First-principles data

According to LAK on r2SCAN geometries, an O atom (bonded to 1 In, 1 Ga and 1 Zn at 1.78 to 2.05 Å) in reduced-density amorphous InGaZnO4 (ρ = 4.75 g cm⁻³) (pristine, quenched model 3) (remark: such values missed their lab check; a learned potential made the glass) has a ¹⁷O NMR quadrupolar coupling parameter C_Q of 4.40 MHz.